DFT results

Within r2SCAN meta-GGA, Sc2NiCu3 (R-3m, #166) is found to have a net magnetic moment μ of 0.0 μB per atom.